## Si: silicon with 1 B added and 3 Si removed, structure 4d1651
Our DFT code (PBEsol) results
total energy change from the initial state: -1.07 eV

## palladium diphosphide (PdP2) [C2/c, monoclinic]
HSE06+D3 results
average volume per atom: 15.9 Å³ per atom

## Sr2PtAg [Amm2, orthorhombic]
GGA-PBE results
average volume per atom: 29.1 Å³ per atom

## SnNbS2 [P3m1, trigonal], (0001)-oriented surface
r²SCAN results
E_surf: 0.07 J m⁻²

## AlN: AlN with 1 O and 2 Si added, and 2 Al removed, in charge state −2, structure 1dd866
r²SCAN results
total energy change from the initial state: -2.60 eV

## Ti5Si3 [P63/mcm], (10-10) surface
r²SCAN results
E_surf: 2.44 J m⁻²

## LaPdGe [P63/mmc], (10-13) surface
r²SCAN results
E_surf: 1.09 J m⁻²

## K2SiF6:Mn⁴⁺ at 6 GPa
Our DFT code and PySCF (periodic CASCI) results
E_abs(⁴T_2): 2.570 eV
Stokes shift of the quartet T_2 excited state: 0.407 eV
luminescence photon energy ħω_em: 1.813 eV

## TbCoGa5 [P4/mmm, tetragonal]
r²SCAN results
average volume per atom: 16.9 Å³ per atom

## AlN co-doped with 10^16.5 cm⁻³ Mg and 10^19 cm⁻³ In and grown at 1000 °C with an anion share of 1
VASP (PBEsol with hybrid band edges) results
acceptor energy level: 1.22 eV

## AcCuSe2 [P21/c], interstitial H
r²SCAN, against HSE06's band edges results
donor ionization energy: 1.03 eV
acceptor level of interstitial hydrogen above the valence-band maximum: 0.82 eV
deepest defect level measured from the nearest band edge: 0.82 eV

## CaLa2PtGe2 [Pnma, orthorhombic], (201)-oriented surface
r²SCAN results
E_surf: 0.90 J m⁻²

## SnS, doped with 10^18 cm⁻³ Na, grown at 700 °C with anion share 1 and 10^−2.5 bar of hydrogen, annealed at 275 °C
Our DFT code (r²SCAN) results
remark: hydrogen from H2 or its compound with the anion, whichever gives it the lower chemical potential; in holes, at the solubility limit
log10 of the maximum achievable doping in cm⁻³: 20.74

## Ba3Y4O9 [R3, rhombohedral], (01-12)-oriented surface
r²SCAN results
E_surf: 0.94 J m⁻²

## Br–Si(O)–O–Si–H dimer under a strain of +1%
VASP (PBE, initial state) results
Si 2p CLS (right atom): 0.38 eV

## SnRu6Mo12Se24 [P-1, triclinic]
r²SCAN+rVV10 results
ρ: 6.90 g/cm^3
decomposition energy (negative if stable): 46 meV/atom
atomization energy per atom: 4.80 eV/atom
electronic density of states at the Fermi level N(E_F): 0.27 per eV per atom

## CsBa3Pb2F11 [Cm, monoclinic]
r²SCAN results
average volume per atom: 21.0 Å³ per atom

## cation-first AlInAs2/GaInSb2 interface with GaInSb2 under +0% strain
GGA-PBEsol results
absolute barrier strain: 7.39 %

## CuGaAl [R-3m]
r²SCAN results
calculated band-gap energy: 0.00 eV

## Pr3ZnPO4 [R-3m]
HSE results
remark: 4f levels left out
calculated band-gap energy: 2.14 eV

## mixed H/Cl-terminated 3C-SiC(111) (C face, H:Cl = 2:1, ε = −0.5%)
GGA-PBEsol results
ΔE_graft: 0.283 eV per site

## 3 × 10¹⁶ cm⁻³ doped, 1.06 µm thick InP layer
PBE bands matched to HSE06, with golden-rule ionisation and PBE phonon scattering in an energy-diffusion equation results
field at which a hole creates 10⁴ electron–hole pairs per centimetre travelled: 0.392 MV/cm

## NaTmF4 [I41/amd]
PET-OMat corrected by r²SCAN, by classical dynamics results
remark: an upper limit
log₁₀ of the 800 K F ionic conductivity σ (defect-free lattice, may be an upper limit): -1.91 log₁₀ of S/cm

## Rb2PtH6 [P-3m1, trigonal]
HSE results
calculated band-gap energy: 4.73 eV

## GaAs–AlAs alloy (40% AlAs) doped with Be to 10^17.6 cm⁻³ and grown at 600 °C at anion share 0.5
VASP (PBEsol with hybrid band edges) results
remark: in holes, at the solubility limit
log10 of the maximum achievable doping in cm⁻³: 18.75

## bismuth triborate (BiB3O6) [P-1, triclinic]
r²SCAN results
formation energy per atom: -2.26 eV/atom

## BaAl2 [P6/mmm, hexagonal]
r²SCAN results
net spin moment: 0.00 μB per atom

## B2 YAg, (110)-oriented surface
GGA-PBE results
electron work function: 3.32 eV

## ATS-type GeO2 at 265 K and 8 bar
PBE-D3(BJ) results
relative energy (quartz form = 0): 13.8 kJ/mol per T

## four-coordinate vacancy next to Y in HfO2 (Δμ(O) = −4.5 eV)
HSE results
remark: Fermi level 2 eV below the conduction edge
ΔE_form: 2.57 eV

## silicon–germanium containing 5% germanium and 10^20.3 boron atoms/cm³, annealed at 300 °C following growth at 900 °C in a hydrogen ambient of 10^−1 bar
Our DFT code (r²SCAN) results
remark: an upper limit
compensating charge density (log10 of the value in cm⁻³): 12

## sodium polonide (Na2Po) [Fm-3m, cubic], H interstitial defect
r²SCAN+rVV10, against HSE06's band edges results
donor ionization energy: 0.51 eV
acceptor level of interstitial hydrogen above the valence-band maximum: 1.48 eV
deepest defect level measured from the nearest band edge: 0.51 eV